Computed values

compound & space group & case & functional & remark & result \\
\hline
Y2Ga2Se & C2/m & - & PET-MAD-S 1.6 (machine-learned potential) & - & V/N 22.4 A^3/atom \\
trigonal Ni₂AuInSb & No. 156 & tin replacing antimony (Sn_Sb), 1 in 6 & MACE-MPA-0 (machine-learned potential) & - & ΔE_sub -0.21 eV \\
IrCo & R-3m & (10-11) surface, 9.1 Å film & LDA & doubtful: the cells may differ in a second way, such as a distortion that only some of them made, so their differences needn't come from the stated change & density of states within about 0.2 eV of the Fermi energy 1.305 states/eV per atom; spin polarization near the Fermi level -18.05 %; largest single-site spin moment (m_max) 1.757 μB \\
rhombohedral ScHfN₂ & No. 166 & neutral hafnium-on-scandium antisite defect (Hf_Sc), 28-atom cell & PBEsol & doubtful & density of states within about 0.4 eV of the Fermi energy 0.216 states/eV per atom \\
tetragonal YAsTe & No. 129 & neutral arsenic-on-tellurium antisite defect (As_Te), 48-atom cell & HSE06 & doubtful: the cells may differ in a second way, such as a distortion that only some of them made, so their differences needn't come from the stated change & density of states within about 0.4 eV of the Fermi energy 0.214 states/eV per atom \\
CaPtP & P63/mmc & (11-20) surface, 4.0 Å film & SevenNet-l3i5 (machine-learned potential) & - & E_surf 0.89 J m⁻² \\
MnTe2 & P-3m1 & Ga substituting for Mn, 1 in 9 & HSE06 & - & density of states within about 0.4 eV of the Fermi energy 0.355 states/eV per atom; spin polarization near the Fermi level 55.05 %; total magnetic moment per cell 24.25 μB; largest single-site spin moment (m_max) 4.071 μB \\
gamma-GaSe & - & ruthenium replacing gallium (Ru_Ga) (site 2 of 2), 1 in 14 & LDA & doubtful: it includes the strain energy of another functional's geometry & ΔE_sub 3.10 eV \\